First-principles data

Formula, Case, Method, Remark, Result
non-crystalline InGaZnO4 formed by cooling at 3 kelvin per picosecond, "O atom (bonded to 2 In and 1 Zn at 1.89 to 2.14 Å), quenched structure 4, no defects", r²SCAN with semicore states, such values missed their lab check; a learned potential made the glass, ¹⁷O QCC (C_Q) 5.44 MHz
low-density amorphous form of SiO2, "one HCl molecule, guest at the saddle point in one glass model's migration bottleneck, inside a ring with 10 Si and 10 O members, centred 2.72 Å from the nearest atom before gas insertion, tightest contact H to O 2.35 Å", r²SCAN+rVV10, the glass is a bond-switching model, overall charge on the molecule by Bader partitioning 0.00 e; internuclear distance of the molecule's bond 1.280 Å; maximum atomic displacement of the glass 0.38 Å; strain energy stored in the glass 0.07 eV